First-principles data

We ran HSE06 ΔSCF on r2SCAN+rVV10 geometries on a B atom (bonded to 3 C, and to O of the surface) of intact adsorbed BMe3 on HfO2 (amorphous, 6.7 surface OH per nm²) (θ = 0.84 nm⁻²) (remark: its lab check passed, but had no case like this; one small patch, and a learned potential made the glass) and found that its core-level B 1s binding energy (from the vacuum level of the adsorbate-free surface, calibrated to one measured line) is 192.79 eV.